{"formula": "clean InP(110) surface", "case": "recoil ejection of P from the surface, one trajectory, P atom with 3 P-In bonds to the surface, 0.01 Å down from the highest atom, given 6.967 eV at 50° from the outward surface normal, random unshadowed azimuth, cell area 1.47 nm², T = 0 K", "xc": "r2SCAN molecular dynamics", "magnetic moment from the spin density inside the P's atomic spheres at a simulation time of 127.93 fs [Bohr magnetons]": 1.18}